MS2 predicts that a neutral W vacancy in WSiC2 [P63mc] (32-atom cell) has a density of states within about 0.4 eV of the Fermi level of 0.348 states/eV per atom.
PBE predicts that the (100) surface of Sc2GaAl3N6 [C2/m] (4.5 Å film) has a calculated band gap of 0.00 eV.